First-principles data

- orthorhombic Cu3TaSe2S2 (010) (space group #31): r2SCAN IP 5.3 eV
- SnTa4Nb4O21 (space group P2/c), (100) surface: r2SCAN IP 6.5 eV
- monoclinic W3TeS5 (001) (space group #12): r2SCAN IP 4.1 eV
- cubic calcium metagermanate perovskite (211): r2SCAN+rVV10 IP 6.9 eV
- orthorhombic KV2Mo2O8(AsO4) (space group #19), (010) surface: r2SCAN+rVV10 IP 5.4 eV
- orthorhombic Cs3AgCu2Te2S (010) (space group #63): r2SCAN IP 3.4 eV
- PbHgCd4O4(BO3)2 (space group Pnma), (110) surface: r2SCAN IP 6.0 eV
- orthorhombic KNd2CuS4 (130) (space group #63): r2SCAN (remark: 4f levels left out) IP 4.3 eV